When InSbCl6 (space group P312) is calculated with rVV10, the hole effective mass m_h* harmonically averaged over directions is 1.387 m_e, the G_VRH is 5.75 GPa, the VRH Young's modulus is 15.08 GPa, the elastic stiffness constant C11 is 29.79 GPa and the elastic stiffness constant C12 is 14.34 GPa.
We ran r²SCAN on Sc3InBN5 (space group Imm2) and found that its hole effective mass m_h* harmonically averaged over directions is 0.713 m_e.